Simulation summary

When the removal of one surface atom as Nb(g) on initially unpassivated niobium (110) surface with bromine adsorbed to an areal density of 6.5 atoms/nm² (simulation cell with a 0.92 nm² cross-section parallel to the surface) is calculated with r²SCAN+rVV10 (remark: not checked against measurements; an upper bound), the energy cost of removal at the easiest site found, with any ligands abstracted from the surface is 8.13 eV.
We ran r²SCAN+rVV10 on Cr adatom on free-standing phosphorene (remark: the same atoms are lower as another defect; not checked against measurements) and found that its uncharged-defect formation energy (μ_Cr from bulk bcc Cr) is 1.93 eV.